First-principles data

We ran r2SCAN+rVV10 on lithium monosilicide (LiSi) (I4₁/a) and found that its net magnetic moment is 0.0 μB/atom. When Sc₂FeAl (Fm-3m) is calculated with r2SCAN, the net magnetic moment is 0.0 μB/atom. When BaCd2Bi2 (Pnma) is calculated with r2SCAN, the net magnetic moment is 0.0 μB/atom. When LuRu2C2 (P-3m1) is calculated with r2SCAN, the net magnetic moment is 0.0 μB/atom. We ran PBEsol on CsAgCl2 (Cmcm) and found that its net magnetic moment is 0.0 μB/atom. We ran r2SCAN on Ti₃Mo₃Si₂B (P-62m) and found that its net magnetic moment is 0.0 μB/atom. When KAgTa₂O₆ (R32) is calculated with r2SCAN, the net magnetic moment is 0.0 μB/atom. When Cs₂RhCl₆ (I4/mmm) is calculated with r2SCAN+rVV10, the net magnetic moment is 0.1 μB/atom.